| crystal | space group | functional | result | experiment |
|---|---|---|---|---|
| TmPt2Si2 | I4/mmm | r2SCAN | calculated density 12.17 g/cc; energy relative to competing phases 66 meV per atom; N(E_F) 0.52 per eV per atom | - |
| KLuSe2 | R-3m | r²SCAN+rVV10 | calculated density 5.62 g/cc; energy relative to competing phases -178 meV per atom; atomization energy per atom 4.71 eV per atom | - |
| D019 WIr3 | P63/mmc | PBE | calculated density 21.45 g/cc; energy relative to competing phases -203 meV per atom; atomization energy per atom 7.96 eV per atom; N(E_F) 0.54 per eV per atom | - |
| PtCd | P4/mmm | r2SCAN | calculated density 15.01 g/cc; energy relative to competing phases -56 meV per atom; atomization energy per atom 3.78 eV per atom; N(E_F) 0.26 per eV per atom | - |
| KMgAs | P63/mmc | r²SCAN+rVV10 | calculated density 2.65 g/cc; energy relative to competing phases 149 meV per atom; atomization energy per atom 2.64 eV per atom | - |
| FeBi2 | Pnnm | r2SCAN | calculated density 10.39 g/cc; energy relative to competing phases 310 meV per atom; atomization energy per atom 2.77 eV per atom; N(E_F) 0.43 per eV per atom | - |
| Hf2InC MAX phase | P63/mmc | r2SCAN | calculated density 11.42 g/cc; energy relative to competing phases -36 meV per atom; atomization energy per atom 6.50 eV per atom; N(E_F) 0.23 per eV per atom | density = 11.57 g/cm³ (theoretical density from lattice parameters) |
| YAgSe2 | P3m1 | r2SCAN | calculated density 5.58 g/cc; energy relative to competing phases 19 meV per atom; atomization energy per atom 4.43 eV per atom | YAgSe2 (orthorhombic, AgErSe2 type, P212121): density = 5.79 g/cm³ (X-ray density) |
| NaZnAs | P4/nmm | r2SCAN | calculated density 4.48 g/cc; energy relative to competing phases -94 meV per atom; atomization energy per atom 2.35 eV per atom | - |
| ZrBeSi | P63/mmc | r2SCAN | calculated density 4.89 g/cc; energy relative to competing phases -106 meV per atom; atomization energy per atom 5.50 eV per atom; N(E_F) 0.14 per eV per atom | density = 4.95 g/cm³ (filled NiAs type, X-ray diffraction) |
| Pt5TlSi | P4/mmm | r2SCAN | calculated density 17.63 g/cc; energy relative to competing phases 15 meV per atom; atomization energy per atom 5.40 eV per atom; N(E_F) 0.43 per eV per atom | - |
| L10 CoPt | - | r2SCAN | calculated density 15.80 g/cc; energy relative to competing phases 3 meV per atom; atomization energy per atom 5.31 eV per atom; N(E_F) 0.70 per eV per atom | CoPt (phase not stated): density = 15.74 g/cm³ (annealed, partially ordered) |